First-principles data

Formula	System	Theory	Remark	Result
the reaction SiH3* → SiH2* + H* on Pt(111)	-	harmonic transition-state theory on optB88-vdW//rev-vdW-DF2	the same calculation in rev-vdW-DF2 missed its lab check on barriers; the saddle is mainly another motion than the bond's breaking	200 °C forward rate constant, log10(k/s⁻¹) 11.8; 300 °C forward rate constant, log10(k/s⁻¹) 11.9; 400 °C forward rate constant, log10(k/s⁻¹) 11.9; common logarithm of the rate constant of the back reaction in s⁻¹ per site, at 300 °C and unit coverages 4.4
reaction Si3H8* → SiH3SiHSiH3* + H* on Si-terminated C54-TiSi2(111) precovered with 3.9 (Cp) per nm²	A = 1.82 nm²	harmonic transition-state theory on RPBE//rev-vdW-DF2	it may split as it lands; the layer has a lower arrangement that the search missed; the surface itself rearranges; the layer rearranges into a higher form than its reference, and a lower one may exist; the barrier may be too low, as DFT didn't follow the whole path; the reactant is unbound in this method, so this means little	200 °C forward rate constant, log10(k/s⁻¹) -15.9; 300 °C forward rate constant, log10(k/s⁻¹) -11.2; 400 °C forward rate constant, log10(k/s⁻¹) -7.8
elementary step SiH$_{3}$N(CH$_{3}$)$_{2}$* → N(CH$_{3}$)$_{2}$* + SiH$_{3}$* over the Si termination of Mo$_{3}$Si(110) covered by an additional 8.9 Si atoms per nm²	A = 1.35 nm²	harmonic transition-state theory on rev-vdW-DF2	this method missed its lab check on clean surfaces' barriers; may be too fast, as any rise to the separated fragments isn't counted	200 °C forward rate constant, log10(k/s⁻¹) 11.1; 300 °C forward rate constant, log10(k/s⁻¹) 11.4; 400 °C forward rate constant, log10(k/s⁻¹) 11.6; log₁₀ of the surface reaction probability per collision from the gas phase at 300 °C -0.1
reaction Zr(CH3)2Cp2* → Zr(CH3)2(Cp)* + (Cp)* on Si-terminated ZrSi2(021) (axes c < a < b)	-	harmonic transition-state theory on rev-vdW-DF2	this method missed its lab check on barriers; the path may rise further; only an estimate, as no saddle converged	200 °C forward rate constant, log10(k/s⁻¹) -8.9; 300 °C forward rate constant, log10(k/s⁻¹) -5.2; 400 °C forward rate constant, log10(k/s⁻¹) -2.6; common logarithm of the rate constant of the back reaction in s⁻¹ per site, at 300 °C and unit coverages -9.0; log₁₀ of the surface reaction probability per collision from the gas phase at 300 °C -13.5
the reaction cyclo[CCHCH2CHCHCHCHCH]* + O* → cyclo[CCCH2CHCHCHCHCH]* + OH* on Rh(100)	-	harmonic transition-state theory on RPBE//rev-vdW-DF2	-	log₁₀(k$_{1}$/s⁻¹), forward step, per site with θ = 1 for each adsorbed reactant, T = 200 °C 1.9; log₁₀(k$_{1}$/s⁻¹), forward step, per site with θ = 1 for each adsorbed reactant, T = 300 °C 3.7; log₁₀(k$_{1}$/s⁻¹), forward step, per site with θ = 1 for each adsorbed reactant, T = 400 °C 5.0; common logarithm of the rate constant of the back reaction in s⁻¹ per site, at 300 °C and unit coverages 2.1
reaction Al(CH3)3* → Al(CH3)2* + CH3* on Al/Sc-terminated Al3Sc(111) precovered with 2.5 Me-amd per nm²	2.03 nm² cell, Me-amd: N,N'-dimethylacetamidinate	harmonic transition-state theory on optB88-vdW//rev-vdW-DF2	the same calculation in rev-vdW-DF2 missed its lab check on clean surfaces' barriers; the layer rearranges into a higher form than its reference, and a lower one may exist; the barrier may be too high, as the path starts above the reactants' lowest state; the surface itself rearranges	200 °C forward rate constant, log10(k/s⁻¹) 4.2; 300 °C forward rate constant, log10(k/s⁻¹) 5.5; 400 °C forward rate constant, log10(k/s⁻¹) 6.4
surface reaction SiHI$_{2}$_ads → SiI$_{2}$_ads + H_ads on Ti$_{5}$Si$_{3}$(0001), Si/Ti termination	-	harmonic transition-state theory on rev-vdW-DF2	this method missed its lab check on barriers; the program warned about an electronic state	200 °C forward rate constant, log10(k/s⁻¹) 9.9; 300 °C forward rate constant, log10(k/s⁻¹) 10.5; 400 °C forward rate constant, log10(k/s⁻¹) 11.0; common logarithm of the rate constant of the back reaction in s⁻¹ per site, at 300 °C and unit coverages 2.3
surface reaction CH$_{3}$Cl_ads → CH$_{3}$_ads + Cl_ads on RuAl(110), Al/Ru termination	-	harmonic transition-state theory on RPBE//rev-vdW-DF2	-	200 °C forward rate constant, log10(k/s⁻¹) 6.4; 300 °C forward rate constant, log10(k/s⁻¹) 7.7; 400 °C forward rate constant, log10(k/s⁻¹) 8.7; common logarithm of the rate constant of the back reaction in s⁻¹ per site, at 300 °C and unit coverages -0.6; log₁₀ of the surface reaction probability per collision from the gas phase at 300 °C -7.0